First-principles data

KGeP (No. 160) / PBEsol / C13 15.62 GPa / C33 72.28 GPa / C44 21.85 GPa / Voigt-Reuss-Hill Poisson ratio ν_VRH 0.221 / polycrystalline longitudinal sound velocity 4.858 km/s / isotropic aggregate VS 2.906 km/s
NiCo₆Pt (No. 187) / LDA / C13 161.4 GPa / C33 499.1 GPa / C44 114.2 GPa / largest on-site spin moment 1.665 Bohr magnetons / MAE (positive for easy axis) 0.038 meV/atom / E_MCA/V (easy axis positive) 0.575 MJ/m³
Hf₂ReMn₃ (No. 166) / PBEsol / C13 167.0 GPa / C33 355.6 GPa / C44 75.95 GPa / largest on-site spin moment 1.167 Bohr magnetons / Voigt-Reuss-Hill Poisson ratio ν_VRH 0.328 / polycrystalline longitudinal sound velocity 4.937 km/s
CrRhGa (No. 156) / PBEsol (remark: doubtful) / C13 116.5 GPa / C33 306.7 GPa / C44 59.05 GPa / largest on-site spin moment 2.325 Bohr magnetons / Voigt-Reuss-Hill Poisson ratio ν_VRH 0.334 / polycrystalline longitudinal sound velocity 5.378 km/s